Crystal, Case, Theory, Remark, Result
m-ZrO2, "Cu dopant on a Zr site (Cu_Zr), charge -3, atom: Zr with 7 O at 1.95 to 2.32 Å, 4.1 Å from the defect", DFT-r2SCAN, -, net Bader charge on Zr in the ground state 2.63 e; change in Zr Bader charge relative to the perfect crystal -0.04 e
"Si(100)-(2×1):H,OH with one of each on every dimer and all OH along the same edge of the row", "Zr atom (in C8H25N4Zr; bonded to 4 N, and to O of the surface) of reacted Zr(NMe2)4 (turned into C8H25N4Zr (with H from the slab, on O)), coverage 0.85 per nm²", r2SCAN on r2SCAN+rVV10 geometries, "other products may be lower; less sure, as electrons probably drifted into a level that the hole pulls down", "Bader atomic charge q(Zr) in the core-hole final state, hole charge counted 2.38 e; Bader electrons gained by the adsorbate upon core-hole creation (overestimates the charge transfer) 0.28"
bare RuAl(110), "Zr atom (bonded to 3 N and 5 C) of intact adsorbed ZrCp(NMe2)3, coverage 1.00 per nm²", r2SCAN on r2SCAN+rVV10 geometries, -, "Zr Bader charge (ground state) 2.12 e; Bader atomic charge q(Zr) in the core-hole final state, hole charge counted 1.78 e; Bader electrons gained by the adsorbate upon core-hole creation (overestimates the charge transfer) 1.04"
one Zr atom on free-standing monolayer 1H-MoS2 with a vacancy of one Mo and three of its S neighbours (cut from the upper face), where it lands from above, r2SCAN+rVV10, -, Zr Bader charge 1.62 e; m_Hirshfeld(Zr) 0.27 Bohr magnetons; N↑ − N↓ 2 Bohr magnetons; shortest Zr-S distance 2.46 angstrom; shortest Zr-Mo distance 3.15 angstrom